PBE+SOC gives AlCuAgPt (Pmmm) (+2% biaxial strain in the (001) plane, other dimensions held) a N(E) within ~0.2 eV of EF of 0.384 states/eV per atom and an avg. Fermi velocity vF of 6.666 10⁵ m/s.
WC predicts that AuCo2 (P6_3/mmc) (at 6 GPa) has a N(E) within ~0.2 eV of EF of 1.491 states/eV per atom, a degree of spin polarisation around EF of -78.78 % and a maximum atom-resolved spin moment of 1.811 μB.
optB88-vdW predicts that NbSe2 (P6_3/mmc) (at 3 GPa) has a N(E) within ~0.2 eV of EF of 0.830 states/eV per atom.
r2SCAN gives Al3Ag2 (P-3m1) a N(E) within ~0.2 eV of EF of 0.274 states/eV per atom.